1. tetragonal TaCrN2 [P4/mmm], +1.5% biaxial strain parallel to (001): optB86b-vdW N(E) within ~0.2 eV of EF 0.472 states/eV per atom, average band velocity magnitude at EF 5.900 10⁵ m/s, spin polarisation near the Fermi level 9.60 %, maximum site-projected spin moment 2.500 μB, strain energy Es 8.993 meV/atom, avg. in-plane stress (+ = tension) 9.361 GPa
2. tetragonal Pt6InSb [P4/mmm]: PBEsol N(E) within ~0.2 eV of EF 0.375 states/eV per atom
3. PtNi3Ge2Si2 [P4mm], -3% biaxial strain in the (001) plane, other dimensions held: rVV10 N(E) within ~0.2 eV of EF 0.315 states/eV per atom
4. MnNi2SnS6 [Cm], -1.5% biaxial strain in the (001) plane: LDA N(E) within ~0.2 eV of EF 0.568 states/eV per atom